(110) Mg3GeN surface in #221, a half-occupied layer of Mg termination above MgGeN by r²SCAN => electron work function 3.2 eV